[B3LYP] Cs4BaSrCd2As4 (No. 121): formation energy referenced to the P-4m2 phases of Cs2SrCdAs2 and Cs2BaCdAs2 = 1.761 meV/atom